Calculated properties

* TiSe2I2 (space group #12): HSE06+D3 Ti-site bond length averaged over the 8 nearest neighbours 2.753 Å
* Nb5Ti (space group #12): DFT (r2SCAN) Ti-site bond length averaged over the 8 nearest neighbours 2.873 Å